First-principles data

formula	case	theory	remark	result
hydroxylated α-Al2O3(0001) with 15.3 bridging OH/nm²	reaction O-AlMe(OiPr)* + H2O2 → O-Al(OMe)(OiPr)* + H2O (oxidant's insertion; following O-H* + AlMe2(OiPr) → O-AlMe(OiPr)* + CH4; the grafted Al is bonded to one O and one OH of the surface), slab model with a 1.37 nm² lateral cell	transition-state theory on HSE06-D3(BJ)//r²SCAN+rVV10	not checked against measurements	log10 of the rate in s⁻¹ per unoccupied site for gas-phase reactant at 1 Torr crossing the barrier at 200 °C -0.2; log10 of the rate in s⁻¹ per unoccupied site for gas-phase reactant at 1 Torr crossing the barrier at 300 °C 0.0; log10 of the rate in s⁻¹ per unoccupied site for gas-phase reactant at 1 Torr crossing the barrier at 400 °C 0.2; log10 k (s⁻¹) for barrier crossing from the adsorbed state, 100 °C -0.7; log10 k (s⁻¹) for barrier crossing from the adsorbed state, 200 °C 2.1; log10 k (s⁻¹) for barrier crossing from the adsorbed state, 300 °C 3.9
2×1-reconstructed Ge(001), otherwise Cl-terminated	reaction GeCl4(g) → GeCl3* + Cl* (dissociative adsorption) at the two atoms of one dimer (bare Ge and bare Ge), slab model with a 2.56 nm² lateral cell	transition-state theory on HSE06-D3(BJ)//r²SCAN+rVV10 with a ωB97M-V cluster correction	r2SCAN+rVV10 missed its lab check on barriers	log10 of the rate in s⁻¹ per unoccupied site for gas-phase reactant at 1 Torr crossing the barrier at 300 °C 0.4; log10 of the rate in s⁻¹ per unoccupied site for gas-phase reactant at 1 Torr crossing the barrier at 400 °C 0.6; log10 of the rate in s⁻¹ per unoccupied site for gas-phase reactant at 1 Torr crossing the barrier at 500 °C 0.7; log10 k (s⁻¹) for barrier crossing from the adsorbed state, 300 °C 5.2; log10 k (s⁻¹) for barrier crossing from the adsorbed state, 400 °C 6.3; log10 k (s⁻¹) for barrier crossing from the adsorbed state, 500 °C 7.0
β-Si3N4(10-10) with 4.5 NH2 and 4.5 NH per nm²	etch step (*N)2SiF2 + HCl(g) → (*N)SiClF2 + *NH (HCl breaking the Si-N back bond; once the site has reacted with 1 HF), 1.32 nm² cell	transition-state theory on HSE06-D3(BJ)//r²SCAN+rVV10	r2SCAN+rVV10 missed its lab check on barriers; a higher saddle may lie on the way; the saddle covers only a later part of the step	log10 of the forward rate per vacant site (s⁻¹) from the gas at a reactant partial pressure of 1 Torr and 600 °C -5.4
GaN(10-10), with one NH2 on each top Ga and one H on each top N	reaction N-Ga(NMe2)2* + NH3 → N-Ga(NH2)(NMe2)* + HNMe2 (co-reactant's ligand exchange; following N-H* + Ga(NMe2)3 → N-Ga(NMe2)2* + HNMe2; the grafted Ga is bonded to one NH and one NH2 of the surface), 0.99 nm² cell	transition-state theory on r²SCAN+rVV10	this method missed its lab check on barriers; a higher saddle may lie on the way; the products lie above the transition state	log10 of the gas-surface reaction rate per available site (s⁻¹) at a reactant partial pressure of 1 Torr and 100 °C 1.1; log10 of the gas-surface reaction rate per available site (s⁻¹) at a reactant partial pressure of 1 Torr and 200 °C 1.3; log10 of the gas-surface reaction rate per available site (s⁻¹) at a reactant partial pressure of 1 Torr and 300 °C 1.4; log10 of the gas-surface reaction rate per available site (s⁻¹) at a reactant partial pressure of 1 Torr and 400 °C 1.6; log10 k for the surface reaction of the adsorbed reactant (k in s⁻¹, 100 °C) 2.9; log10 k for the surface reaction of the adsorbed reactant (k in s⁻¹, 200 °C) 4.9
α-cristobalite SiO2(101) with 4.9 single silanols per nm²	reaction O-VOCl2* + H2O → O-VCl2(OH)2* (addition across a double bond; following O-H* + VOCl3 → O-VOCl2* + HCl; the grafted V is bonded to one O of the surface), 1.63 nm² cell	transition-state theory on HSE06-D3(BJ)//r²SCAN+rVV10	not checked against measurements	log10 of the rate in s⁻¹ per unoccupied site for gas-phase reactant at 1 Torr crossing the barrier at 100 °C -6.2; log10 of the rate in s⁻¹ per unoccupied site for gas-phase reactant at 1 Torr crossing the barrier at 200 °C -4.8; log10 of the rate in s⁻¹ per unoccupied site for gas-phase reactant at 1 Torr crossing the barrier at 300 °C -3.9; log10 of the rate in s⁻¹ per unoccupied site for gas-phase reactant at 1 Torr crossing the barrier at 400 °C -3.2; log10 k (s⁻¹) for barrier crossing from the adsorbed state, 100 °C -4.3; log10 k (s⁻¹) for barrier crossing from the adsorbed state, 200 °C -1.1
amorphous Si2N2O surface bearing 1.7 NH2 groups, 3.4 OH groups and 3.4 NH groups per square nanometer	etch step (*O)SiF3 + H2O(g) → *OH + SiF3(OH)(g) (H2O breaking the last Si-O back bond; once the site has reacted with 2 HF; the site also has a dative bond to *NH2), at the Si that loses its 1.77 Å bond, starting from F at 1.64, 1.64, 1.67 Å, N at 1.74 Å and O at 1.77 Å, 1.18 nm² surface cell	transition-state theory on r²SCAN+rVV10	this method missed its lab check on barriers; a higher saddle may lie on the way; its edge-sharing tetrahedra may be unusually reactive; one patch of a glass that a learned potential made; one site of one small amorphous model; other bonds change too; the reference surface relaxed to a lower form; the surface is metastable, as it has a lower form	log10 of the forward rate per vacant site (s⁻¹) from the gas at a reactant partial pressure of 1 Torr and 25 °C -16.2; log10 of the forward rate per vacant site (s⁻¹) from the gas at a reactant partial pressure of 1 Torr and 250 °C -8.6; log10 of the forward rate per vacant site (s⁻¹) from the gas at a reactant partial pressure of 1 Torr and 600 °C -4.4; log₁₀ of the surface reaction rate constant k (s⁻¹) from the adsorbed state at 25 °C -14.9; log₁₀ of the surface reaction rate constant k (s⁻¹) from the adsorbed state at 250 °C -3.6; log₁₀ of the surface reaction rate constant k (s⁻¹) from the adsorbed state at 600 °C 2.4
adsorbate-free θ-phase TaN(0001) ending in Ta	etch step CF4(g) → CF3 (on 3 Ta) + F (on 3 Ta) (CF4 breaking its C-F bond), periodic surface cell, 0.89 nm² in area	transition-state theory on r²SCAN+rVV10	not checked against measurements; a structure isn't fully relaxed; its electronic state is in doubt; the surface is metastable, as it has a lower form	base-10 logarithm of the forward rate per unoccupied site in s⁻¹, from the gas at 1 Torr, 25 °C -9.3; base-10 logarithm of the forward rate per unoccupied site in s⁻¹, from the gas at 1 Torr, 250 °C -3.9; base-10 logarithm of the forward rate per unoccupied site in s⁻¹, from the gas at 1 Torr, 600 °C -0.8; log10 k (k in s⁻¹) at 25 °C, starting from the adsorbed state -2.3; log10 k (k in s⁻¹) at 250 °C, starting from the adsorbed state 4.1
(110) MgF2	ligand transfer F* + SOCl2 → Cl* + SOFCl, which hands Cl to a top Mg atom (originally bonded to 5 F), periodic surface cell, 1.58 nm² in area	transition-state theory on RPBE//r²SCAN+rVV10	r2SCAN+rVV10 missed its lab check on barriers; a lower path may exist; the products lie above the transition state	base-10 logarithm of the forward rate per unoccupied site in s⁻¹, from the gas at 1 Torr, 150 °C -12.1; base-10 logarithm of the forward rate per unoccupied site in s⁻¹, from the gas at 1 Torr, 250 °C -9.7; base-10 logarithm of the forward rate per unoccupied site in s⁻¹, from the gas at 1 Torr, 350 °C -8.0
diamond (110) face with all other surface sites capped by H atoms	reaction PH3(g) → PH2* + H* (dissociative adsorption) at two bonded surface atoms (bare C and bare C), slab model with a 1.07 nm² lateral cell	transition-state theory on r²SCAN+rVV10	this method missed its lab check on barriers	log10 of the rate in s⁻¹ per unoccupied site for gas-phase reactant at 1 Torr crossing the barrier at 700 °C 3.9; log10 of the rate in s⁻¹ per unoccupied site for gas-phase reactant at 1 Torr crossing the barrier at 900 °C 4.0; log10 of the rate in s⁻¹ per unoccupied site for gas-phase reactant at 1 Torr crossing the barrier at 1100 °C 4.1
Si(100)-2×1 with the dangling bond of every dimer atom saturated by one Br	etch step (*Si)2(*SiBr)SiBr + MeOH(g) → (*Si)2(*SiBr)Si(OCH3) + HBr(g) (MeOH replacing Br), simulation box with 1.18 nm² in-plane area	transition-state theory on RPBE//r²SCAN+rVV10	r2SCAN+rVV10 missed its lab check on barriers	log10 of the forward rate per vacant site (s⁻¹) from the gas at a reactant partial pressure of 1 Torr and 25 °C -30.9; log10 of the forward rate per vacant site (s⁻¹) from the gas at a reactant partial pressure of 1 Torr and 250 °C -17.4; log10 of the forward rate per vacant site (s⁻¹) from the gas at a reactant partial pressure of 1 Torr and 600 °C -10.1
fluorine-terminated bixbyite-type In2O3(111) with a F surface density of 3.4 nm⁻²	ligand transfer F* + Zn(CH3)2 → CH3* + ZnF(CH3), which hands CH3 to a top In atom (originally bonded to 3 O and 3 F), periodic surface cell, 1.78 nm² in area	transition-state theory on rev-vdW-DF2//r²SCAN+rVV10	r2SCAN+rVV10 missed its lab check on barriers; a higher saddle may lie on the way; the barrier may be largely the molecule's release from another site; the products lie above the transition state	base-10 logarithm of the forward rate per unoccupied site in s⁻¹, from the gas at 1 Torr, 150 °C -5.2; base-10 logarithm of the forward rate per unoccupied site in s⁻¹, from the gas at 1 Torr, 250 °C -4.0; base-10 logarithm of the forward rate per unoccupied site in s⁻¹, from the gas at 1 Torr, 350 °C -3.1
otherwise pristine InAs(001)-(2×4)β2	reaction H2(g) + CH3* → H* + CH4(g) (exchange with a surface group; the molecule's H atom bonds to the surface group's C atom, and the rest of the molecule stays on the surface) at a surface In atom at the trench's edge, neighbouring As capped by H, 2.96 nm² simulation cell	transition-state theory on HSE06-D3(BJ)//r²SCAN+rVV10	not checked against measurements	log10 of the rate in s⁻¹ per unoccupied site for gas-phase reactant at 1 Torr crossing the barrier at 400 °C -6.9; log10 of the rate in s⁻¹ per unoccupied site for gas-phase reactant at 1 Torr crossing the barrier at 550 °C -5.1; log10 of the rate in s⁻¹ per unoccupied site for gas-phase reactant at 1 Torr crossing the barrier at 700 °C -3.9
hydroxylated monoclinic HfO2(-111), with 2.3 terminal OH and 2.3 bridging OH per nm²	reaction O-H* + SiH3Cl → O-SiH3* + HCl (first ligand exchange), 1.31 nm² cell	transition-state theory on r²SCAN+rVV10	this method missed its lab check on barriers; a higher saddle may lie on the way; a lower path may exist; other bonds change too	log10 of the gas-surface reaction rate per available site (s⁻¹) at a reactant partial pressure of 1 Torr and 300 °C 1.1; log10 of the gas-surface reaction rate per available site (s⁻¹) at a reactant partial pressure of 1 Torr and 400 °C 1.3; log10 k for the surface reaction of the adsorbed reactant (k in s⁻¹, 100 °C) -5.6; log10 k for the surface reaction of the adsorbed reactant (k in s⁻¹, 200 °C) -1.3; log10 k for the surface reaction of the adsorbed reactant (k in s⁻¹, 300 °C) 1.5; log10 k for the surface reaction of the adsorbed reactant (k in s⁻¹, 400 °C) 3.5
otherwise H-covered Ge(001)-2×1	reaction SiH3CH3(g) → SiH2CH3* + H* (dissociative adsorption; SiH2CH3 goes to the Ge atom and H to the Sn atom) at the two atoms of one dimer (bare Ge and bare Sn), 2.56 nm² cell	transition-state theory on HSE06-D3(BJ)//r²SCAN+rVV10	r2SCAN+rVV10 missed its lab check on barriers	log10 of the rate in s⁻¹ per unoccupied site for gas-phase reactant at 1 Torr crossing the barrier at 300 °C -2.1; log10 of the rate in s⁻¹ per unoccupied site for gas-phase reactant at 1 Torr crossing the barrier at 400 °C -1.4; log10 of the rate in s⁻¹ per unoccupied site for gas-phase reactant at 1 Torr crossing the barrier at 500 °C -1.0; log10 k (s⁻¹) for barrier crossing from the adsorbed state, 300 °C 3.6; log10 k (s⁻¹) for barrier crossing from the adsorbed state, 400 °C 4.9; log10 k (s⁻¹) for barrier crossing from the adsorbed state, 500 °C 5.9
unpassivated clean AlN(10-10) surface	reaction C3H8(g) → CH(CH3)2* + H* (dissociative adsorption; CH(CH3)2 goes to the Al atom and H to the N atom) at two bonded surface atoms (bare Al and bare N), slab model with a 1.23 nm² lateral cell	transition-state theory on HSE06-D3(BJ)//r²SCAN+rVV10	r2SCAN+rVV10 missed its lab check on barriers	log10 of the rate in s⁻¹ per unoccupied site for gas-phase reactant at 1 Torr crossing the barrier at 1100 °C 1.5; log10 of the rate in s⁻¹ per unoccupied site for gas-phase reactant at 1 Torr crossing the barrier at 1350 °C 1.7; log10 of the rate in s⁻¹ per unoccupied site for gas-phase reactant at 1 Torr crossing the barrier at 1600 °C 1.8; log10 k (s⁻¹) for barrier crossing from the adsorbed state, 1100 °C 9.9; log10 k (s⁻¹) for barrier crossing from the adsorbed state, 1350 °C 10.4; log10 k (s⁻¹) for barrier crossing from the adsorbed state, 1600 °C 10.7
amorphous InGaZnO4 with 6.9 × 10¹⁴ OH groups/cm²	reaction O-SiMe2(NMe2)* + H2O → O-SiMe2(OH)* + HNMe2 (co-reactant's ligand exchange; following O-H* + SiMe2(NMe2)2 → O-SiMe2(NMe2)* + HNMe2; the grafted Si is bonded to one O of the surface), simulation box cross-sectional area: 1.16 nm2	transition-state theory on rev-vdW-DF2//r²SCAN+rVV10	r2SCAN+rVV10 missed its lab check on barriers; a higher saddle may lie on the way; one patch of a glass that a learned potential made	log10 of the gas-surface reaction rate per available site (s⁻¹) at a reactant partial pressure of 1 Torr and 100 °C -2.0; log10 of the gas-surface reaction rate per available site (s⁻¹) at a reactant partial pressure of 1 Torr and 200 °C -1.3; log10 of the gas-surface reaction rate per available site (s⁻¹) at a reactant partial pressure of 1 Torr and 300 °C -0.8; log10 of the gas-surface reaction rate per available site (s⁻¹) at a reactant partial pressure of 1 Torr and 400 °C -0.5; common logarithm of the barrier-crossing rate constant in s⁻¹, starting from an intermediate, T = 100 °C -0.2; common logarithm of the barrier-crossing rate constant in s⁻¹, starting from an intermediate, T = 200 °C 2.4